First-principles data

An added S atom (bonded to 4 Al at 2.33 to 2.45 Å; 0.4 Å into the amorphous Al2O3 from the interface) at an O vacancy with added S (charge 0; 0.4 Å into the amorphous Al2O3 from the interface) in a stack of amorphous In3GaZn2O8 capped with amorphous Al2O3 was studied in HSE06 (remark: one small model of the interface; includes a wider rearrangement of the stack), where its S IAO charge (ground state) equals -0.42 e.
An Al atom (bonded to 1 O at 1.84 Å and 8 Ti at 2.67 to 3.21 Å; bonded to the added O; 4.1 Å into the electrode from the electrode's outer plane) at interstitial O (4.0 Å into the electrode from the electrode's outer plane) in a stack of Ti3AlC(001)/amorphous HfO2/Ti3AlC(001) was studied in PBEsol ΔSCF on r2SCAN geometries (remark: atoms' shifts narrowly missed their lab check; one small model of the interface; the stack's own moments are left out; the frozen core made Al's shifts 12% off in test molecules), where its Al 2p BE shift vs. the same atom without the defect equals 0.50 eV, its initial-state term of ΔEB(Al 2p) relative to the same atom in the defect-free model equals 0.39 eV and its Al 2p ΔBE, final-state part (with defect minus without, same atom) equals 0.11 eV.
a vacancy on an O site with F incorporated, near the interface of SiO2 on Si(001) (structure model 3) (d_int = 0.3 Å (in Si, from interface #1)) was studied in r2SCAN (remark: one site in one model; a metastable level in HSE06; the same calculation in HSE06 missed its lab check), where its defect level (+1/0) above EV of silicon equals 0.69 eV and its defect level (0/-1) above EV of silicon equals 0.67 eV.
Within rev-vdW-DF2, an ordered monolayer of the silanetriol C8H20O3Si (O-H* + R-Si(OH)3 → O-Si(OH)2R* + H2O, R = octyl) on hydroxylated monoclinic HfO2(001), with 7.6 bridging OH per nm² (3.79 molecules per nm², 1 per cell) (remark: not checked against measurements; the silanes aren't cross-linked) is found to have a grafting energy per molecule from the vapour onto the ungrafted surface (favourable when negative) of -1.64 eV and a monolayer formation energy per unit area from the uncoated surface and the gas (negative if favourable) of -6.2 eV/nm².
Within optB88-vdW//rev-vdW-DF2, the elementary step N2H4* → NH2NH* + H* on the Ir(111) surface precovered by 2.5 Me-amd nm⁻² (1.61 nm² cell, Me-amd: N,N'-dimethylacetamidinate) (remark: the same calculation in rev-vdW-DF2 missed its lab check on clean surfaces' barriers) is found to have an intrinsic activation energy of the surface step, from the adsorbed reactant of 0.81 eV and a reverse barrier referenced to the products adsorbed separately of 0.90 eV.
Within r2SCAN-D4//rev-vdW-DF2, solid Lu(C13H28N3)(C5H5)2 (C13H28N3 has SMILES CC(C)N=C([N-]C(C)C)N(C(C)C)C(C)C) (hypothetical molecular crystal, P21/c, primitive cell containing 4 f.u., structure prototype: the Y analog) (remark: the same calculation in rev-vdW-DF2 missed its lab check on differences between like compounds) is found to have a sublimation energy excluding zero-point and thermal contributions of 123.1 kJ/mol, an estimated sublimation enthalpy ΔH_sub at 298 K (static ΔE_sub − 2RT) of 118.2 kJ/mol and a D4 dispersion contribution to the static sublimation energy of 84.8 kJ/mol.
Within DD-r2SCAN, a complex of a substitutional boron impurity at the silicon site and a substitutional lanthanum impurity at the hafnium site in hafnium silicate (space group No. 141) (lowest-energy configuration for each charge state) (remark: the pair may not be bound; not checked against measurements) is found to have a relaxation volume of the defect with charge -2, electron chemical potential at the VBM of 11.9 Å3, a relaxation volume at charge -2, Fermi level at the bottom of the conduction band of 4.1 Å3, a strain derivative of the defect formation energy, dE_f/dε, for biaxial tension in the (001) plane, q = -2, EF at the VBM of -286 meV/%, a rate of change of the formation energy with uniaxial-stress tensile strain along [100], q = -2, Fermi energy at the valence band edge, lowest value over orientations of -138 meV/% and a maximum strain derivative of the defect formation energy over orientations, uniaxial tension along [100], charge state -2, Fermi level at the VBM of -133 meV/%.
The reaction Ga* + 3 F* + 3 C2H6(g) → Ga vacancy + Ga(C2H5)3(g) + 3 HF(g) at a top Ga atom (originally bonded to 6 F) on sixfold-coordinated site on GaF3(01-12) (surface unit cell of 2.01 nm²) was studied in RPBE//r2SCAN+rVV10 (remark: r2SCAN+rVV10 missed its lab check on which materials etch), where its ΔE_rxn per atom removed (overall reaction) equals 5.22 eV.